crystal & symmetry & system & method & remark & thermoelectric power at 600 K and a carrier density of 1e+18 cm⁻³ [uV/K] & thermoelectric power at 600 K and a carrier density of 1e+19 cm⁻³ [uV/K] & thermoelectric power at 600 K and a carrier density of 1e+20 cm⁻³ [uV/K] & thermoelectric power at 600 K and a carrier density of 1e+21 cm⁻³ [uV/K] \\
\hline
F7 Pa1 Rb2 & C2/c & p-type carriers & r2SCAN + spin-orbit coupling & The holes are so heavy that they may hop rather than move in bands, which the calculation assumes & 791 & 593 & 394 & 196 \\